Calculated properties

crystal & space group & case & method & E_vac − E_VBM [eV] \\
\hline
Zn₃Te₂Se(101) slab & No. 9 & Zn termination above ZnTe₂Se, from the bulk band edges & HSE06 & 5.77 \\